First-principles data

formula & space group & functional & volume [A^3/atom] \\
\hline
MgCdRh2N2 & P4/mmm & r2SCAN meta-GGA & 13.6 \\
LuNbSe$_4$ & #15 & r2SCAN meta-GGA & 24.2 \\